First-principles data

PBEsol gives SrScSn2Si2 (Amm2) (under biaxial strain of -1.5% in the (001) plane) a N(E) within ~0.2 eV of EF of 0.455 states/eV per atom and a half-trace of the in-plane stress tensor (compression negative) of -1.665 GPa.